According to DFT-HSE06, the Zr(Al)–Ge(Al) center in wurtzite AlN (charge +1, spin 1/2, about Cs symmetry, nucleus: N with 1 Ge at 1.85 Å, 2 Al at 1.91 Å and 1 Zr at 2.24 Å, 2.24 Å from the atom with the most spin) (remark: this charge is never the stable one) has a quadrupole coupling eQVzz/h of ¹⁴N of 1.97 MHz, a field-gradient asymmetry η of 0.45, a net spin on the atom (in its Voronoi cell) of 0.050 electrons and a net p spin on the atom (in its PAW sphere) of -0.007 electrons.